Crystal, Space group, Case, Method, Remark, Result
BaPdZnAl, R3m, -, DFT (PBEsol), without LO-TO splitting, maximum zone-center phonon frequency (no LO-TO splitting) 287 cm-1
W5RuPt4(101) surface, P4/mmm, 10.8 Å thick film, r2SCAN meta-GGA, -, surface energy 3.01 J/m2